DFT results

- sodium fluoride (100)/barium trisulfide (001) interface: r2SCAN+rVV10 ideal work of separation 0.154 J m⁻², minimum atom–atom distance between film and substrate 2.97 Å, interfacial dipole -0.401 eV
- lead(111) contact to 1L-ZrNCl: r2SCAN+rVV10 with HSE06 band edges (remark: this method failed a lab check: a barrier's change between two contacts, against spectra) Schottky barrier to the conduction band 0.152 eV, Schottky barrier to the valence band 2.73 eV
- bilayer with magnesium bromide on top of zirconium trisulfide: r2SCAN+rVV10 with HSE06 band edges (remark: this method failed a lab check: barrier for holes) valence band offset of ZrS3 with respect to MgBr2 1.42 eV
- chromium/Cd2SeTe(110) contact: r2SCAN with HSE06 band edges (remark: this method failed a lab check: a barrier's change between two contacts on one III–V crystal; this method failed a lab check: a barrier's change between two nitrides or other such compounds on Si or Ge) Schottky barrier to the conduction band -0.403 eV, Schottky barrier to the valence band 1.50 eV